{"formula": "AlInP2", "sg": "P-4m2, no. 115", "case": "point defect C_i, under the most favourable growth conditions for the dopant, Δμ_C = 0 eV relative to the elemental phase", "xc": "r²SCAN with HSE06 band edges", "remark": "a lower state may be missing; the defect may not keep this charge in a larger cell; an unsure finite-size correction; not checked against measurements", "charge-state +3 formation energy (EF at the VB maximum) [eV]": 3.72}
{"formula": "zinc-blende BN", "case": "point defect Ta_i, using elemental reference phases for the atomic chemical potentials", "xc": "HSE06", "remark": "a lower state may be missing; not converged with the cell's size; the guest may have taken a host atom's site; a hybrid suits this metal reservoir poorly; not checked against measurements", "charge-state 0 formation energy (EF at the VB maximum) [eV]": 19.21}
{"formula": "rhombohedral Bi2Te3", "sg": "R-3m", "case": "interstitial Si, in the growth that favours it most, with chemical potentials relative to the elements of 0 eV for Si", "xc": "r²SCAN+rVV10 with HSE06 band edges", "remark": "a lower state may be missing; not checked against measurements", "charge-state +4 formation energy (EF at the VB maximum) [eV]": -0.10, "charge-state +3 formation energy (EF at the VB maximum) [eV]": 0.39, "charge-state +2 formation energy (EF at the VB maximum) [eV]": 0.53, "defect formation energy at mid-gap [eV]": 1.38}
{"formula": "clausthalite (PbSe)", "case": "point defect Y_Pb, optimal growth conditions for doping, Y at -3.49 eV and Pb at 0 eV on a chemical-potential scale where the pure elements are 0", "xc": "r²SCAN+rVV10 with HSE06 band edges", "remark": "not checked against measurements", "charge-state +1 formation energy (EF at the VB maximum) [eV]": -0.66, "defect formation energy at mid-gap [eV]": -0.30}
{"formula": "BiSbTe3", "sg": "P2/m, no. 10", "case": "point defect Ge_Bi, ordered phase of the alloy, optimal growth conditions for incorporation, chemical potentials of -0.26 eV (Ge) and -0.67 eV (Bi) relative to their elemental references", "xc": "r²SCAN+rVV10 with HSE06 band edges", "remark": "an unsure finite-size correction; not checked against measurements", "charge-state -1 formation energy (EF at the VB maximum) [eV]": 0.38, "defect formation energy at mid-gap [eV]": 0.08}
{"formula": "InAl3As4", "sg": "P-43m", "case": "Co on In's site, an ordered alloy, with the pure elements as reservoirs", "xc": "HSE06", "remark": "not converged with the cell's size; a hybrid suits this metal reservoir poorly; not checked against measurements", "charge-state 0 formation energy (EF at the VB maximum) [eV]": 1.39}
{"formula": "ZrPbO3", "sg": "Pbam, no. 55", "case": "point defect H_i, under the most favourable growth conditions for the dopant, Δμ_H = -0.71 eV relative to the elemental phase", "xc": "r²SCAN with HSE06 band edges", "remark": "a lower state may be missing; not checked against measurements", "charge-state +1 formation energy (EF at the VB maximum) [eV]": -1.21, "charge-state -1 formation energy (EF at the VB maximum) [eV]": 4.66, "defect formation energy at mid-gap [eV]": 0.72}
{"formula": "ferroelectric NbLiO3", "sg": "R3c, no. 161", "case": "point defect Pd_Nb, optimal growth conditions for doping, Pd at -0.08 eV and Nb at -7.72 eV on a chemical-potential scale where the pure elements are 0", "xc": "r²SCAN with HSE06 band edges", "remark": "not checked against measurements", "charge-state -5 formation energy (EF at the VB maximum) [eV]": 20.14, "defect formation energy at mid-gap [eV]": 2.01}
{"formula": "Ga7AlAs8", "sg": "F-43m", "case": "Mg on Ga's site, an ordered alloy, on the 24g site with 4 As neighbours at a mean 2.46 Å, in the growth that favours it most, with chemical potentials relative to the elements of -1.28 eV for Mg and -0.85 eV for Ga", "xc": "r²SCAN with HSE06 band edges", "remark": "not checked against measurements", "charge-state -1 formation energy (EF at the VB maximum) [eV]": 1.13, "defect formation energy at mid-gap [eV]": 0.39}
{"formula": "zinc-blende CdS", "sg": "F-43m", "case": "Sc on Cd's site, in the growth that favours it most, with chemical potentials relative to the elements of -3.16 eV for Sc and 0 eV for Cd", "xc": "r²SCAN with HSE06 band edges + a hydrogenic model with r²SCAN's band mass", "remark": "not checked against measurements", "charge-state 0 formation energy (EF at the VB maximum) [eV]": 1.01}
{"formula": "Al4Sb3As", "sg": "P-43m, no. 215", "case": "point defect B_As, ordered alloy, chemical potentials referenced to the elemental phases", "xc": "HSE06", "remark": "not converged with the cell's size; not checked against measurements", "charge-state 0 formation energy (EF at the VB maximum) [eV]": 3.83}
{"formula": "Al7BN8", "sg": "Cm, no. 8", "case": "point defect Re_B, ordered phase of the alloy, optimal growth conditions for incorporation, chemical potentials of 0 eV (Re) and -1.72 eV (B) relative to their elemental references", "xc": "r²SCAN with HSE06 band edges", "remark": "the host itself is unstable; the chemical potentials are unsure; not checked against measurements", "charge-state +2 formation energy (EF at the VB maximum) [eV]": -2.93, "charge-state +1 formation energy (EF at the VB maximum) [eV]": -0.73, "charge-state 0 formation energy (EF at the VB maximum) [eV]": 2.26, "charge-state -1 formation energy (EF at the VB maximum) [eV]": 6.32, "charge-state -2 formation energy (EF at the VB maximum) [eV]": 10.90, "charge-state -3 formation energy (EF at the VB maximum) [eV]": 16.11}
{"formula": "α-TeO2", "sg": "P41212", "case": "Rh on Te's site, in the growth that favours it most, with chemical potentials relative to the elements of -0.32 eV for Rh and -0.61 eV for Te", "xc": "r²SCAN with HSE06 band edges", "remark": "not checked against measurements", "charge-state +4 formation energy (EF at the VB maximum) [eV]": -0.33, "charge-state +3 formation energy (EF at the VB maximum) [eV]": 0.12, "charge-state +2 formation energy (EF at the VB maximum) [eV]": 0.93, "charge-state +1 formation energy (EF at the VB maximum) [eV]": 1.58, "charge-state 0 formation energy (EF at the VB maximum) [eV]": 2.59, "charge-state -1 formation energy (EF at the VB maximum) [eV]": 4.01}
{"formula": "Dy2O3", "sg": "Ia-3", "case": "K on Dy's site, on the 8a site with 6 O neighbours at a mean 2.28 Å, in the growth that favours it most, with chemical potentials relative to the elements of -1.84 eV for K and -7.83 eV for Dy", "xc": "r²SCAN with HSE06 band edges + a polaron self-interaction correction", "remark": "the guest's 4f shell is frozen; not checked against measurements", "charge-state -1 formation energy (EF at the VB maximum) [eV]": 4.83}
{"formula": "zinc-blende AlP", "sg": "F-43m", "case": "Au on Al's site, in the growth that favours it most, with chemical potentials relative to the elements of -0.12 eV for Au and -1.29 eV for Al", "xc": "r²SCAN with HSE06 band edges", "remark": "not checked against measurements", "charge-state 0 formation energy (EF at the VB maximum) [eV]": 2.03, "charge-state -1 formation energy (EF at the VB maximum) [eV]": 3.16, "charge-state -2 formation energy (EF at the VB maximum) [eV]": 4.89, "defect formation energy at mid-gap [eV]": 2.02}
{"formula": "Mg3CdTe4", "sg": "P-43m", "case": "Ge on Te's site, an ordered alloy, in the growth that favours it most, with chemical potentials relative to the elements of 0 eV for Ge and -1.03 eV for Te", "xc": "r²SCAN+rVV10 with HSE06 band edges", "remark": "not checked against measurements", "charge-state +3 formation energy (EF at the VB maximum) [eV]": 1.21, "charge-state +2 formation energy (EF at the VB maximum) [eV]": 1.32, "charge-state +1 formation energy (EF at the VB maximum) [eV]": 2.03, "charge-state 0 formation energy (EF at the VB maximum) [eV]": 2.76, "charge-state -1 formation energy (EF at the VB maximum) [eV]": 4.23, "charge-state -2 formation energy (EF at the VB maximum) [eV]": 6.48}